Computed values

Task: estimate the DFT-HSE06 result for La on Hf's site next to La on Hf's site in HfZrO4 (Pc) (an ordered alloy) (remark: La_Hf–La_Hf(-2) can rearrange into a lower defect; La_Hf–La_Hf can rearrange into a lower defect; shallow levels aren't counted).
Answer: minimum stable defect charge q -2 e

Task: estimate the r²SCAN with HSE06 band edges result for Zr on Lu's site in LaLuO3 (Pnma) (remark: further charges may be stable).
Answer: number of unpaired electrons in the +1 charge state 0.00, number of unpaired electrons in the 0 charge state 1 and number of unpaired electrons in the -2 charge state 1

Task: estimate the r²SCAN+rVV10 result for ordered Cd0.5Zn0.5Se (I-42d).
Answer: heat of formation -0.77 eV/atom

Q: What does r²SCAN with HSE06 band edges give for Va_{Ag} in Ag6SiO4(SeO4) (I41/amd) (site multiplicity 8, Wyckoff letter e, coordinates 0 0.25 0.11)?
A: The transition level ε(0/−1) measured from the VBM is 0.07 eV and the transition level ε(0/−1) measured down from the CBM is 0.75 eV.

Task: estimate the DFT-HSE06 result for the Ca_{Y}–Va_{Y} pair in cubic Y2O3 (remark: Ca_Y–v_Y(-4) may not be converged).
Answer: pairing energy (positive if bound) for EF = Ev + Eg/2 -0.94 eV and pairing energy (positive if bound) for n-type limit, EF = Ec -0.94 eV

Q: What does r²SCAN with HSE06 band edges give for F on O's site in La5O2NS4 (C2/m) (site 4i at 0.5 0 0.09, in the growth that favours it most) (remark: further charges may be stable)?
A: The formation energy for EF in the middle of the band gap is -0.75 eV.

Task: estimate the r²SCAN with HSE06 band edges result for S_{F} in MgGaF5 (C2221) (4a site (0.66, 0, 0), most favorable growth conditions for the defect) (remark: further charges may be stable).
Answer: formation energy for EF in the middle of the band gap 2.24 eV

Task: estimate the RPA+ on HSE06's orbitals result for Zn_{i} diffusion in GeO2 (α-quartz, doubly positive) (remark: this method missed its lab check).
Answer: ΔEm ([0 0 1] direction) 0.22 eV